compound	functional	remark	result
orthorhombic VB(010) on cubic ScAl3(100)	r2SCAN+rVV10	-	work of separation per unit area 5.32 J m-2; shortest distance across the interface 2.43 angstrom; ΔΦ (VB relative to ScAl3) -0.05 eV
chalcopyrite CuBS2(101) on tetragonal BaMoO4(101)	r2SCAN+rVV10	-	work of separation per unit area 0.88 J m-2; shortest distance across the interface 1.88 angstrom; interface dipole 1.75 eV
tetragonal Ti5Si4(001) on tetragonal K2PdCl4(001)	r2SCAN+rVV10	this method failed a lab check: work of separation	work of separation per unit area 2.00 J m-2
bcc Mo(111) on cubic Pd13Te3(111)	r2SCAN+rVV10	-	work of separation per unit area 4.77 J m-2; shortest distance across the interface 2.65 angstrom; ΔΦ (Mo relative to Pd13Te3) -0.67 eV
tetragonal SnO2(100) on rhombohedral CaCN2(01-12)	r2SCAN+rVV10	-	work of separation per unit area 0.83 J m-2; shortest distance across the interface 2.16 angstrom; interface dipole 1.63 eV
cubic HfW2(111) on orthorhombic Ag3Sn(100)	r2SCAN+rVV10	-	work of separation per unit area 3.68 J m-2; shortest distance across the interface 2.88 angstrom; ΔΦ (HfW2 relative to Ag3Sn) 0.66 eV
Cu(001) on a SnO2-terminated BaSnO3(001) (cubic perovskite structure) substrate	r2SCAN+rVV10	this method failed a lab check: a work of adhesion's change between two substrates	interface separation energy 1.67 J m-2; work of adhesion Wad (at most 2γ_metal) 1.67 J m-2; contact angle 100 degrees
P21/c As2Se3(010) on Fddd InOF(101)	r2SCAN+rVV10	-	work of separation per unit area 0.40 J m-2; shortest distance across the interface 2.74 angstrom; interface dipole -0.62 eV